Task: estimate the PET-MAD-S 1.6 (machine-learned potential) result for trigonal Zr3C2 [P-3m1, #164] (ε_biax = +1.5% in the (11-20) plane).
Answer: lowest optical phonon frequency at Γ (imaginary shown as negative) 114.5 cm^-1

Q: What does r²SCAN give for orthorhombic Ni2Al3 [Immm, #71]?
A: The lowest optical phonon frequency at Γ (imaginary shown as negative) is 94.04 cm^-1.

Task: estimate the DFT-LDA result for rhombohedral GaZr2C [R-3m, #166].
Answer: E_form -0.8 eV/atom

Task: estimate the GGA-PBEsol result for rhombohedral ordered In0.5Ga0.5As [R3m, #160] (remark: without LO-TO splitting).
Answer: maximum zone-center phonon frequency (no LO-TO splitting) 254 cm^-1